DFT results

Within SCAN, Ca6CuPdGa6Sn4 (P-62m) (remark: doubtful: it includes the strain energy of another functional's geometry) is found to have a ΔH_f of -0.57 eV atom⁻¹. Within r²SCAN, Ta2WCo12 (I4/m) (remark: doubtful: it includes the strain energy of another functional's geometry) is found to have a ΔH_f of 0.04 eV atom⁻¹. Within r²SCAN+rVV10, a 2D form of monoclinic Pt2MnSe6 (C2/m) (number of layers: 1) is found to have a ΔH_f of -0.43 eV atom⁻¹. Within PBEsol, rhombohedral Cu4Co3 (R3m) is found to have a ΔH_f of 0.08 eV atom⁻¹.